DFT results

[PBEsol on HSE06 geometries] hexagonal La2O3 in P-3m1, Hf on La's site next to interstitial O, charge 0, spin 1/2, about Cs symmetry, nucleus: La with 7 O at 2.28 to 2.78 Å, 5.49 Å from the atom with the most spin (remark: this charge is never the stable one; the isotropic part lacks core polarization): isotropic part of the ¹³⁹La hyperfine tensor = 7.83 MHz, anisotropic ¹³⁹La hyperfine coupling constant b (A∥ = a + 2b) = 1.25 MHz